DFT results

Within PBEsol, Ca2Nb2O7 in C2/m (remark: doubtful) is found to have a harmonic mean of the directional hole effective masses of 1.772 m_0.

HfZrSn2S8 in C2/m was studied in r²SCAN, where its harmonic mean of the directional hole effective masses equals 0.734 m_0.

Cu2HgSc2S5 in Cm, No. 8 was studied in r²SCAN (remark: doubtful), where its harmonic mean of the directional hole effective masses equals 1.913 m_0.

Within rev-vdW-DF2, C11H24Cl6Ga2Te2 in P-1 is found to have a harmonic mean of the directional hole effective masses of 8.113 m_0.

C3I3N3 in R-3c, No. 167 (P = 4.5 GPa) was studied in r2SCAN+D3(BJ) (remark: doubtful), where its harmonic mean of the directional hole effective masses equals 1.699 m_0.

beta-lithium orthotantalate (P = 5 GPa) was studied in r²SCAN (remark: doubtful), where its harmonic mean of the directional hole effective masses equals 1.805 m_0.

Within r2SCAN+D4, alpha-sodium monouranate (applied [010]–[100] shear of +4.5%) is found to have a harmonic mean of the directional hole effective masses of 3.345 m_0.

Within PBEsol, K3Na2Br5 in I4/mmm, No. 139 is found to have a harmonic mean of the directional hole effective masses of 1.301 m_0.

Ba2HgMoO6 in Fm-3m, No. 225 was studied in LDA (remark: doubtful), where its harmonic mean of the directional hole effective masses equals 0.545 m_0.

Ta4Ir5P5 in I-4, No. 82 was studied in PBEsol, where its harmonic mean of the directional hole effective masses equals 2.378 m_0.

Mg2SnO4 (magnesium orthostannate) in C2/m, No. 12 (under uniaxial strain of +1.5% in the [100] direction) was studied in LDA, where its harmonic mean of the directional hole effective masses equals 2.259 m_0.

Li4AlGa3O8 in P1, No. 1 was studied in r²SCAN, where its harmonic mean of the directional hole effective masses equals 1.298 m_0.

chalcopyrite CuBS2 (-1.6% biaxial strain parallel to (100)) was studied in PBEsol, where its harmonic mean of the directional hole effective masses equals 0.600 m_0, its E(ε) − E(0) equals 4.250 meV/atom and its average in-plane stress (tensile positive) equals -2.980 GPa.

Within LDA, H8NC3Cl in P2_1/c, No. 14 is found to have a harmonic mean of the directional hole effective masses of 3.031 m_0.

Na3TaF8 (sodium octafluorotantalate) in C2/c, No. 15 (+1% biaxial strain parallel to (100)) was studied in r²SCAN (remark: doubtful), where its harmonic mean of the directional hole effective masses equals 9.330 m_0.

Na2TlNbO4 in I-42m (+2% biaxial strain in the (110) plane) was studied in PBEsol, where its harmonic mean of the directional hole effective masses equals 2.127 m_0, its E(ε) − E(0) equals 1.457 meV/atom and its average in-plane stress (tensile positive) equals 0.781 GPa.